First-principles data

HISS run on tin silicide (SnSi15) [Pmm2], Ge on the Si site (site 2 of 11), 1/30 substitution finished: calculated maximum bandgap in the neighbourhood of the Fermi energy = 1.089 eV, calculated HOMO-LUMO energy gap ΔE_HL = 1.089 eV
r²SCAN run on ClO2SbSr [Cmcm] finished: a = 5.677 Å, b = 12.15 Å, unit-cell parameter c = 5.455 Å
GGA-PBEsol run on Sc-Co-Ni compound Sc3Co2Ni7 [C2/m], neutral Ni antisite on the Sc site (16-fold site), 36-site supercell finished: density of electronic states g(E) within roughly 0.4 eV on either side of the Fermi level = 1.126 states/eV per atom, spin polarisation in the vicinity of the Fermi level = -35.84 %, total magnetic moment per cell = 11.98 μB, highest spin moment of any atom = 1.390 μB
TM run on Pd-Ag-Sn compound Pd2AgSn8 [C2/m], (100) facet, 8.2 Å slab finished: density of electronic states g(E) within roughly 0.2 eV on either side of the Fermi level = 0.471 states/eV per atom
GGA-PBEsol run on lead selenide (PbSe) [Cmcm] finished: a = 4.226 Å, b = 7.273 Å, unit-cell parameter c = 7.479 Å, crystallographic density D_x = 8.270 g cm⁻³, average nearest-neighbor distance ⟨d_NN⟩ = 3.066 Å, avg. distance from Se to its 6 NNs = 3.068 Å [experiment: PbSe (clausthalite, Fm-3m): density 8.269 g/cm³ (X-ray)]
GGA-PBEsol run on L12 AuCu3 [Pm-3m], Ni on the Cu site, 1/24 substitution finished: substitutional energy = 0.07 eV
HISS+SOC run on Cs2HfCl4Br2 [C2/m], (100) surface, 12.7 Å film finished: calculated direct band gap = 5.611 eV
HSE run on barium zirconium oxide (BaZrO3) [I4/mcm], Sr on the Ba site, 1/8 substitution finished: substitutional energy = 0.22 eV
r2SCAN+D3(BJ) run on Pd-Cu compound Pd5Cu7 [C2/m], Pt on the Pd site (next to 10 Cu and 2 Pd), Pt doping level: 6.67% finished: density of electronic states g(E) within roughly 0.4 eV on either side of the Fermi level = 0.470 states/eV per atom
r2SCAN+rVV10 run on iron bismuth tin oxide (FeBi2SnO6) [P21/c], (010) facet, 6.0 Å slab (remark: doubtful: it includes the strain energy of another functional's geometry) finished: γ_surf = 0.94 J/m2
r²SCAN run on In6N2P3Sb [Pm], S substituting for P (site 2 of 3), 1 in 6 finished: a = 5.685 Å, b = 4.038 Å, unit-cell parameter c = 12.17 Å, average bond length at the dopant site (4 nearest neighbors) = 2.629 Å, per-atom volume change ΔV/V_0 = 0.598 %
HSE run on SrMn2Sb2 [P-3m1], Te substituting for Sb, 1 in 12 finished: calculated maximum bandgap in the neighbourhood of the Fermi energy = 0.738 eV, calculated HOMO-LUMO energy gap ΔE_HL = 0.000 eV
HSE run on Hf-Cr-Mn compound Hf2Cr3Mn [R-3m], neutral Cr vacancy, 24-site supercell finished: density of electronic states g(E) within roughly 0.4 eV on either side of the Fermi level = 0.609 states/eV per atom
vdW-DF2 run on barium tantalum oxide (BaTa4O6) [P4/mmm] finished: density of electronic states g(E) within roughly 0.4 eV on either side of the Fermi level = 0.210 states/eV per atom
HISS run on Rh-Au-Ga compound RhAuGa3 [C2/m], (110) facet, 13.1 Å slab (remark: doubtful: it includes the strain energy of another functional's geometry) finished: γ_surf = 0.91 J/m2
r2SCAN+D3(BJ)+SOC run on Pt-Sn compound Pt3Sn [P63/mmc], (0001) facet, 6.9 Å slab finished: γ_surf = 1.65 J/m2
r2SCAN+SOC run on La2PSb2Sc2(100) surface [I4/mmm], 12.0 Å slab finished: density of electronic states g(E) within roughly 0.2 eV on either side of the Fermi level = 1.004 states/eV per atom
HSE run on strontium iridium silicide (SrIrSi) [P213], (001) facet, 12.9 Å slab finished: density of electronic states g(E) within roughly 0.2 eV on either side of the Fermi level = 0.387 states/eV per atom
HSE run on magnesium cadmium zinc selenide (MgCd3Zn2Se6) [Cm] finished: a = 15.63 Å, b = 4.208 Å, unit-cell parameter c = 10.05 Å, crystallographic density D_x = 5.036 g cm⁻³, average nearest-neighbor distance ⟨d_NN⟩ = 2.535 Å, cell angle beta (conventional cell) = 105.6 degrees
GGA-PBEsol run on Mg-Zr-Au compound MgZr2Au3, thin film exposing the (101) face, thickness ≈ 12 Å, indexed as {301} in the underlying tetragonal cell, Cu substituted for the outermost Au finished: average nearest-neighbor distance ⟨d_NN⟩ = 2.802 Å, out-of-plane distance between the outermost atoms = 10.44 Å, nearest-neighbour distance from a substitution site to the rest of the slab = 2.680 Å
GAM run on Fe-Pt-Ni compound Fe3Pt2Ni [C2/m], (100) facet, 19.2 Å slab finished: density of electronic states g(E) within roughly 0.2 eV on either side of the Fermi level = 0.761 states/eV per atom, spin polarisation in the vicinity of the Fermi level = -63.52 %, highest spin moment of any atom = 3.068 μB
r²SCAN run on Ge2HfO8Zr [P-1] finished: cell volume per atom = 10.9 A^3/atom
r²SCAN run on GeN2Sr6(010) surface [C2/m], 5.3 Å slab finished: γ_surf = 0.37 J/m2
PET-OMat-S (machine-learned potential) run on In-Sn-Bi compound In9Sn2Bi [P4/mmm], neutral Sn antisite on the In site (site 3 of 4), 24-atom supercell, referenced to the pure elements (remark: doubtful: it relaxed to a cell whose proportions differ from the given one's by over 8%) finished: formation energy = 0.01 eV